Calculated properties

At the DFT-r2SCAN level, LaAgO2 (space group P63/mmc) shows an effective hole mass m_h* along the direction of smallest mass of 3.41 m_e, a maximum eigenvalue of the hole effective-mass tensor of 4.81 m_e, a density of states effective mass of holes m_dh of 19.01 m_e, a splitting between the top two valence bands at the VBM of 0.03 eV, a smallest energy separation to the next band among states near the valence band maximum of 0.00 eV and a splitting between the spin-up and spin-down valence band maxima of 0.00 eV.